Computed values

formula  symmetry  system  functional  remark  result
Pt5Cu4  I4/mmm  (100) surface, 12.1 Å film  r2SCAN+SOC  doubtful: it includes the strain energy of another functional's geometry  surface energy 1.8 J/m²
HfMoAs(101̄0) surface  P6̄2m  12.2-Å-thick slab  GGA-PBEsol  -  surface energy 2.3 J/m²
In₂SSe₂  -  free-standing 2D crystal  r²SCAN  -  electron affinity 4.4 eV
Sc₃CuAl₂(101) surface  P4/mmm  9.2-Å-thick slab  vdW-DF3-opt2  doubtful: it includes the strain energy of another functional's geometry  surface energy 1.7 J/m²
Mg₂Ga₂Al₃(100) surface  C2/m  4.7-Å-thick slab  r²SCAN  -  work function 4.1 eV
InGeTe3  R-3  -  HSE06+D3  -  electron effective mass 0.11 electron masses
GdVO₃(001) surface  Pnma  10.5-Å-thick slab  GGA-PBEsol  not the ground state  mean distance to the nearest neighbour 2.014 Å; distance between the film's outermost nuclei 9.580 Å; shortest distance between two atoms 1.887 Å
FeZn₂  I4₁/amd  -  MACE-MPA-0 (machine-learned potential)  without LO-TO splitting  highest zone-center phonon 217 cm⁻¹
CoPt(101̄0) surface  P3̄m1  4.6-Å-thick slab  GGA-PBEsol  doubtful: the cells may differ in a second way, such as a distortion that only some of them made, so their differences needn't come from the stated change  density of states within about 0.2 eV of the Fermi level 1.177 states/eV per atom; spin polarisation near the Fermi level -40.79 %; largest spin moment on one atom 1.888 μB
Rh₂ZnGe(110) surface  Fm3̄m  4.2-Å-thick slab  PBEsol+DMFT  -  largest lasting moment of a d shell in the paramagnet 0.064 μB; largest instantaneous moment of a d shell 1.135 μB; mass enhancement of the quasiparticles 1.131
SrPd₂SnAs  Fmm2  -  GGA-PBEsol  -  computed band gap 0.0 eV
MgVO₃  Cmcm  Bi-on-vanadium substitution, 1 of 8 replaced  DFT-LDA  doubtful: it includes the strain energy of another functional's geometry  substitution energy 4.0 eV